First-principles data

[r2SCAN] CaNi₂P₂ in Fmmm, lattice parameters set to SmNi₂P₂ values: theoretical band-gap energy = 0.0 eV
[LDA] RbTlPb₂Cl₆ in R3: E_f = -1.4 eV per atom
[r2SCAN] YZrB₄ in P6/mmm, 2/2 SL: ρ = 5.548 g/cm^3, ⟨dNN⟩ = 2.115 Å, unit-cell parameter a = 3.223 Å, unit-cell edge length c = 14.87 Å, avg. distance from Y to its 12 NNs = 2.703 Å, avg. distance from Zr to its 12 NNs = 2.559 Å
[PBEsol+SOC] TaZrCN in R3m: electronic DOS in a window of about ±0.2 eV centered on the Fermi energy = 0.305 states/eV per atom, average Fermi velocity = 7.279 10⁵ m/s
[PBEsol] Y₃InN in Pm3̄m, +0.75% isotropic strain within the (001) plane: electronic DOS in a window of about ±0.2 eV centered on the Fermi energy = 0.386 states/eV per atom, direction-averaged Drude plasma frequency = 3.124 eV, ħω_p,ab = 3.139 eV, ħω_p,c = 3.095 eV, ρ × λ (directional average) = 22.98 10⁻¹⁶ Ω m², ab-plane ρ × λ = 22.76 10⁻¹⁶ Ω m²
[HSE06] MgLiCuSnS₄ in I4̄, +3% isotropic strain within the (001) plane: theoretical band-gap energy = 2.1 eV
[HSE06] NaBiSTe in R3m: E_f = -0.7 eV per atom
[M06-SX] Cd3Mg2SeTe4 in I-4m2, at 1 GPa: theoretical band-gap energy = 2.1 eV
[r2SCAN] HfV₃Pt₄ in I4mm: E_f = -0.5 eV per atom
[r2SCAN] TiRhCuGa in F4̄3m: unit-cell parameter a = 6.043 Å, ρ = 8.549 g/cm^3, ⟨dNN⟩ = 2.617 Å, minimum distance from Ga to its nearest neighbors = 2.617 Å, longest Ga bond length in the first coordination shell = 2.617 Å
[PBEsol] IrPt₄ in I4/m: electronic DOS in a window of about ±0.2 eV centered on the Fermi energy = 1.529 states/eV per atom
[r2SCAN] K₂La₂SSe₃ in P3m1: E_f = -2.1 eV per atom
[r2SCAN] Ti6Ga2BC in Fm-3m: volume per atom = 15 Å^3/atom
[PBEsol+DMFT] orthorhombic VIr, ε_[010] = -2.4%, uniaxial: theoretical band-gap energy = 0.0 eV
[PBEsol] RbSnAs in P3m1: K0 = 27 GPa
[HSE06] Sr₂RuAlO₆ in Fm3̄m (remark: not the ground state): E_f = -2.4 eV per atom